compound; system; method; remark; transition level above valence band of amorphous Y2O3 (+1/0) [eV]
O vacancy in the vicinity of the a-SiO2/a-Y2O3 interface; site in the amorphous SiO2 film, 0.2 Å off interface 1, bonds to 2 silicon and 1 yttrium; HISS; "one site in one model; a metastable level in HSE06; the same calculation in HSE06 missed its lab check"; 1.01